First-principles data

1. Hf₂ZrCr₂N₅ [R3m], +1.5% equibiaxial strain in (0001), other strain components zero: DFT (PBEsol) average nearest-neighbour interatomic distance 2.171 Å, shortest center-to-vertex distance in the Zr coordination polyhedron 2.251 Å, longest center-to-vertex distance in the Zr coordination polyhedron 2.292 Å
2. AuAlTe2 [R-3m], on the lattice of AgAlTe2: DFT (PBE) average nearest-neighbour interatomic distance 2.906 Å, mean distance between the gold site and the 6 closest atoms 2.972 Å
3. La₂ScLuO₆ [Pm], uniaxial strain ∥ [001]: +1%, transverse dimensions constant: DFT (PBE) average nearest-neighbour interatomic distance 2.203 Å, shortest center-to-vertex distance in the Sc coordination polyhedron 2.011 Å, longest center-to-vertex distance in the Sc coordination polyhedron 2.052 Å
4. Au₄InGe [P-6m2], in the unit cell of Li₄InGe: DFT (PBE) average nearest-neighbour interatomic distance 2.708 Å, Au-site bond distance averaged over the first neighbor shell 2.873 Å
5. ZrC [F-43m], on the lattice of SnC: DFT (PBEsol) average nearest-neighbour interatomic distance 2.177 Å, mean distance between the zirconium site and the 4 closest atoms 2.177 Å
6. delafossite silver nickelate [R-3m], uniaxial strain ∥ [11-20]: -2.4%, transverse dimensions constant: DFT (PBE) average nearest-neighbour interatomic distance 1.979 Å, shortest center-to-vertex distance in the Ni coordination polyhedron 1.937 Å, longest center-to-vertex distance in the Ni coordination polyhedron 1.980 Å
7. TaNbCN [Pmm2], in the unit cell of TaWCN: DFT (PBE) average nearest-neighbour interatomic distance 2.221 Å, mean distance between the niobium site and the 6 closest atoms 2.225 Å
8. Ga₄As₃Sb [Cm], +1.5% equibiaxial strain in (001), other strain components zero: DFT (PBEsol) average nearest-neighbour interatomic distance 2.493 Å, shortest center-to-vertex distance in the As coordination polyhedron 2.449 Å, longest center-to-vertex distance in the As coordination polyhedron 2.514 Å